DFT results

- Cd2TiSnO6 (R3): AM05 (remark: doubtful: it includes the strain energy of another functional's geometry) energy of mixing from CdTiO3 and CdSnO3 in the R-3 structure 27.31 meV/atom